DFT results

Task: estimate the rev-vdW-DF2 result for the reaction SiHI* → SiI* + H* on Si-terminated Mo3Si(110) (remark: this method missed its lab check; the top lies below the separated reactants or products).
Answer: activation barrier from the adsorbed reactant 0.23 eV

Task: estimate the rev-vdW-DF2 result for HCOOH* → CHOH* + O* on Rh(111) precovered with 6.0 Cl/nm² (1.01 nm² cell) (remark: this method missed its lab check on clean surfaces' barriers).
Answer: activation barrier from the adsorbed reactant 1.57 eV, reverse activation barrier from the separately adsorbed products 0.75 eV, energy of the transition state relative to the gas-phase reactant 0.88 eV and energy of the transition state less that on the clean surface, both relative to the gas 0.59 eV

Task: estimate the RPBE//rev-vdW-DF2 result for the reaction AlCpI* → Al(Cp)* + I* on Al-terminated Al3Ti(110) (remark: only an estimate, as no saddle converged).
Answer: activation barrier from the adsorbed reactant 0.38 eV

Q: What does rev-vdW-DF2 give for the elementary step MoO2(NH3)Br* → MoO2(NH3)* + Br* on β-Mo2N(001) (Mo/N termination) (remark: this method missed its lab check; the barrier may be too low, as DFT didn't follow the whole path)?
A: The activation barrier from the adsorbed reactant is 0.31 eV.